With r2SCAN with spin-orbit coupling, by independent particles and with the shift to HSE06's gap, we obtain for Y2Te3 (yttrium(III) telluride) [Fddd] (gap: HSE06, wavelength: 589, thickness: 500) (remark: rough) a linear absorption coefficient at a wavelength of 589 nm including spin-orbit effects of 5.25 per μm.
With r²SCAN, we obtain for the (11-2) surface of Sr2RuTaO6 [P21/c] a surface formation energy of 1.4 J/m2.
With r2SCAN+U, we obtain for Na2Ti3Cl8 [R-3m] a G of 10 GPa and an E-modulus of 26 GPa.
Calculations on BeSiP2 [I-42d] with ensemble Monte Carlo (on r2SCAN's valleys corrected by HSE06) yield a drop in electron drift velocity from its peak to its value at twice the peak field of 7 %, a maximum electron drift velocity of 1.398 10⁷ cm/s, an electric field to reach 90% of the maximum electron drift velocity of 47 kV/cm, a Monte Carlo electron mobility along the field of 1000 cm2/V·s, an average electron energy at 100 kV/cm of 0.160 eV and a transient electron drift velocity averaged over the initial 50 nm at 100 kV/cm of 1.50 10⁷ cm/s.
Calculations on Ni7Cu2 [I4/mmm] with r²SCAN (remark: the magnetic order is undecided) yield a net magnetization of 0.5 Bohr magnetons per atom.
Calculations on Zr8C3N2 [R-3m] with r²SCAN yield an atomic volume of 16 Å³/atom.
With r²SCAN, we obtain for Na4HgIn3 [P-4m2] a theoretical density of 5.53 g/cm3, an energy above the convex hull of competing phases of 2 meV atom⁻¹, an energy of cohesion of 1.76 eV per atom and a density of states at the Fermi energy of 0.23 per eV per atom.
Calculations on Tl2GeTe5 [P4/mbm] with Boltzmann equation in r2SCAN+rVV10 yield an average frequency-normalised phonon broadening at 300 K from r2SCAN including dispersion interactions of 9.2 %.
Calculations on the (10-17) surface of KZn4P3 [R-3m] with r2SCAN+rVV10 yield a surface formation energy of 0.7 J/m2.
Calculations on Rb2S (rubidium sulfide) [Pnma] (start: r²SCAN) with GW (G0W0@r2SCAN) yield a calculated band gap Eg of 4.1 eV.
Calculations on Bf-titanium monoboride with r²SCAN yield a G of 202 GPa and an E-modulus of 462 GPa. In the lab, TiB (Pnma) shows a Young's modulus of 467 GPa (whisker).
Calculations on the (105) surface of ScTi2N2 [Immm] with r²SCAN yield a work function Φ of 3.0 eV.